Computed values

transition-state theory on HSE06-D3(BJ)//r2SCAN+rVV10 with a ωB97M-V cluster correction gives the reaction O-InEt2* + NH3 → O-InEt(NH2)* + C2H6 (co-reactant's ligand exchange; following O-H* + InEt3 → O-InEt2* + C2H6; the grafted In is bonded to one O and one OH of the surface) on α-cristobalite SiO2(101) with 4.9 single silanols per nm² (1.63 nm² cell) (remark: r2SCAN+rVV10 missed its lab check on barriers; a lower path may exist) a log10 of the rate constant of crossing the barrier in s⁻¹ (from the adsorbed state, 300 °C) of 2.7 and a log10 of the rate constant of crossing the barrier in s⁻¹ (from the adsorbed state, 400 °C) of 4.2.